r2SCAN+rVV10 gives the reaction triazole → C2H2N3* + H* (by C-H scission; triazole = 1,2,4-triazole) on clean copper (111) surface (lateral cell area: 0.88 nm²) a Bader charge of the reacting Cu atom at the transition state of 0.15 e, a Bader charge of the reacting C atom at the transition state of 0.82 e and a Bader charge of the reacting H atom at the transition state of -0.03 e.